We ran r2SCAN+rVV10 on NaCl-type Al0.75Sc0.25N containing compensating cation vacancies on 2.08% of the cation sites and compensating N vacancies on 2.08% of the N sites (σ = 0, single SQS configuration, Al35Sc12N47) and found that its volume per cation site is 18.21 Å3.
We ran RPBE//rev-vdW-DF2 on the reaction AlH(hfac)* → AlH* + hfac* on Al/Cu-terminated θ-CuAl2(101) (hfac: hexafluoroacetylacetonate) (remark: this method puts whole depositions too far uphill; the surface itself rearranges) and found that its reaction energy with each species adsorbed separately is 1.12 eV.